Simulation summary

At the RPBE//rev-vdW-DF2 level, the step AlCl2* + CuCl* → AlCl3* + Cu* on θ-CuAl2(101) terminated by Al/Cu (remark: this method puts whole depositions too far uphill) shows a reaction energy (each species adsorbed separately) of -0.21 eV.
According to HSE06 ΔSCF on r2SCAN geometries, lithium on the aluminum site complexed with a vacancy on the nitrogen sublattice in aluminium nitride (charge +1, atom: Li with 3 N at 1.92 to 1.95 Å, part of the defect) (remark: such values missed their lab check, which had only other elements) has a core-level Li 1s binding-energy shift (relative to Li on Al's site at charge -2) of 1.85 eV.
According to LAK on r2SCAN geometries, V-doped SiGe (F-43m, 6.25% of Si sites substituted, 1.5×10²¹ cm⁻³) (chemically ordered alloy, periodic neutral impurities, r2SCAN lattice of the undoped host, spin-orbit coupling neglected) (remark: not checked against measurements) has a share of the conduction band edge on V of 23 % and a spin splitting of the conduction band edge (minority minus majority) of 0.049 eV.
According to r2SCAN+rVV10, Sn(NMe2)4 adsorbed on GaN(0001), with OH on three in four of the top Ga atoms and H2O on the rest (coverage 0.95 × 10¹⁴ cm⁻², molecular state) (remark: the slab has an unscreened polarization field; the surface is metastable, as it has a lower form) has a net Bader charge on the adsorbate of 0.07 e and a vacuum level shift on adsorption of -0.55 eV.
According to rev-vdW-DF2//r2SCAN+rVV10, the reaction O(surface) + 1/2 S2(g) → S(surface) + 1/2 O2(g) on rearranged form of bare monoclinic ZrO2(001), after replacing 5.6 O per nm² by S (lateral cell area of 1.07 nm²) (remark: not checked against measurements; a rebuilt layer, which a real surface needn't reach) has a mean reaction energy (from zero up to this coverage) of 1.63 eV.
According to r2SCAN molecular dynamics, the recoil ejection of Ge from the surface of pristine Si$_{0.5}$Ge$_{0.5}$(100) in the p(2×2) asymmetric-dimer configuration (outward normal impulse on the germanium atom, bound to the surface via 3 silicon neighbors and recessed 0.05 Å from the highest atom, recoil energy 8.459 eV, one trajectory in a 1.22 nm² cell at 0 K) has a kinetic energy of the Ge along the normal (at 10.69 fs) of 7.80 eV, a kinetic energy of the Ge along the normal (at 23.09 fs) of 6.18 eV, a kinetic energy of the Ge along the normal (at 37.33 fs) of 4.40 eV, a kinetic energy of the Ge along the normal (at 51.22 fs) of 3.28 eV, a kinetic energy of the Ge along the normal (at 70.45 fs) of 2.40 eV and a kinetic energy of the Ge along the normal (at 92.23 fs) of 1.79 eV.
At the HSE06 level, chlorine on the carbon site complexed with magnesium on the silicon site in 4H-carborundum (lowest formation energy configuration for each q) (remark: not checked against measurements) shows a transition level above the valence band top at a hydrostatic volume change of -1.5% (0/-1) of 2.809 eV, a transition level above the valence band top at a hydrostatic volume change of +1.5% (0/-1) of 2.764 eV, a transition level above the valence band top at -2% biaxial strain in the (001) plane (0/-1) of 2.768 eV, a transition level above the valence band top at +2% biaxial strain in the (001) plane (0/-1) of 2.607 eV, a transition level above the valence band top at -1% strain under uniaxial stress along [100] in the most favourable orientation (0/-1) of 2.720 eV and a transition level above the valence band top at +1% strain under uniaxial stress along [100] in the most favourable orientation (0/-1) of 2.722 eV.
According to r2SCAN, an O atom (bonded to 4 Zn; 3.58 Å from the defect) at interstitial H (charge -1; as a hydroxyl; nearest metals Zn at 2.4 Å, Zn at 2.5 Å, Zn at 2.5 Å, Zn at 2.6 Å and Ga at 2.8 Å) in a-Ga-Zn-O (cation ratio Ga:Zn = 1:5) (remark: not checked against measurements; a learned potential made the glass; metals trap two of the electrons, and in HSE06 such forms are almost never as stable as charge +1; includes a lasting rearrangement of the glass; without the cell's charged background, about 0.2 eV higher per unit of positive charge; with the core hole its sign may differ) has an initial-state O 1s binding-energy shift (relative to its element's mean in the defect-free film) of 0.49 eV and an initial-state O 1s binding-energy shift (relative to the same atom without the defect) of -0.05 eV.
According to r2SCAN molecular dynamics, one impact of a neutral 15 eV Ar atom on free sheet of graphene (incident along the normal, aimed at a point 0.1 Å from the middle of the widest gap between the top atoms, on a line that passes 1.32 Å from C at the top and 1.36 Å from C at the top, slab at 0 K, depths below the host's highest atom, negative above it) (remark: one trajectory, not a mean) has a gain in potential energy (at 1.3 fs) of -0.02 eV, a gain in potential energy (at 9 fs) of 0.41 eV, a gain in potential energy (at 16.9 fs) of 3.35 eV, a gain in potential energy (at 27.4 fs) of 9.72 eV, a gain in potential energy (at 32.5 fs) of 8.98 eV and a gain in potential energy (at 63.7 fs) of 6.88 eV.
At the r2SCAN ΔSCF level, a hydroxyl's O at an O vacancy holding two H (charge +2) in amorphous In-Ga-Zn oxide (In:Ga:Zn = 1:4:1) (remark: a learned potential made the glass; without the cell's charged background, about 0.2 eV higher per unit of positive charge; some sites aren't minima in HSE06; some sites include a lasting rearrangement of the glass) shows a core-level O 1s binding-energy shift (relative to its element's mean in the defect-free film, mean over 9 sites) of 1.41 eV, a core-level O 1s binding-energy shift (relative to its element's mean in the defect-free film, lowest of 9 sites) of 0.89 eV and a core-level O 1s binding-energy shift (relative to its element's mean in the defect-free film, highest of 9 sites) of 1.83 eV.
At the rev-vdW-DF2 level, an ordered monolayer of the thiol C11H24S (R-SH → RS* + ½ H2, R = undecyl) on bare Al(111) (remark: not checked against measurements; a thicker slab binds a little more weakly; a small difference, which magnifies errors) shows a reaction energy per added molecule (on going from 3.63 to 4.15 per nm², negative if favourable) of -1.7 eV and a reaction energy per added molecule (on going from 4.15 to 4.84 per nm², negative if favourable) of -1.6 eV.
At the r2SCAN with HSE06 band edges level, an interstitial silver atom in cubic strontium titanium oxide [Pm$\bar{3}$m, cubic] (remark: a lower state may be missing; such peaks were too low in GaN) shows an emission peak if radiative (hole capture at charge +1) of 0.84 eV.
At the HISS level, an O vacancy with added F near the interface of Al2O3 on Ga-terminated GaAs(001) (0.1 Å into the amorphous Al2O3 from interface 1, the upper cation-terminated (001) face of GaAs against Al2O3) (remark: one site in one model; includes a wider rearrangement of the stack; not checked against measurements) shows a binding energy (positive if bound) relative to a free F atom (charge +1 before and after) of 5.42 eV, a binding energy (positive if bound) relative to a free F atom (charge 0 before and after) of 4.59 eV and a binding energy (positive if bound) relative to a free F atom (Fermi level at the CBM of GaAs) of 5.47 eV.
At the r2SCAN+rVV10 level, the band of the Ga-O stretch of O bonded to Ga and Hf (mixed with the bend of OH bonded to Hf; the lower in wavenumber of 2 such; 2 modes per cell) at the reacting site after the step Hf-O-H* + GaMe3 → Hf-O-GaMe2* + CH4 (earlier: HfCl4 binds at O-H and loses Cl as HCl, then H2O replaces the grafted group's Cl with OH, releasing HCl (three times)) on low-cristobalite SiO$_{2}$(101) (single-silanol coverage: 4.9 nm⁻²) (lateral cell size 1.6 nm²) (remark: such values missed their lab check in r2SCAN+rVV10; the product may have lower forms; less sure, as it couples to atoms that were held) shows a harmonic wavenumber of the band's lowest mode of 500 cm-1 and a harmonic wavenumber of the band's highest mode of 506 cm-1.
According to a mean-field microkinetic model on rev-vdW-DF2 (worse than guessing on published processes), thermal ALD of Pt on Pt(111) using Pt(CH$_{3}$)$_{2}$(COD) followed by H$_{2}$ (doses: 10 Pa for 2 s then 100 Pa for 10 s, with 5 s purges, cod: 1,5-cyclooctadiene) (remark: this model missed its lab check; the precursor already loosens a ligand as it lands; the model has no sink for the precursor's carbon, so any that stays limits growth; no growth of Pt, with solid C favoured; that may be false, as this functional puts deposition too far uphill) has a net Pt growth per cycle (200 °C) of 0.00 atoms/nm².
At the r2SCAN on HSE06 geometries level, nitrogen on the oxygen site complexed with nitrogen on the oxygen site in zirconium orthosilicate [I4$_{1}$/amd, tetragonal] (charge -1, spin 1/2, about C1 symmetry, nucleus: Zr with 7 O at 2.13 to 2.30 Å and 1 N at 2.16 Å, 2.16 Å from the atom with the most spin) (remark: this charge is never the stable one; the isotropic part lacks core polarization; in a test radical the isotropic part was over 25% off the all-electron value) shows an axial ⁹¹Zr hyperfine coupling b (A∥ = a + 2b) of -1.04 MHz.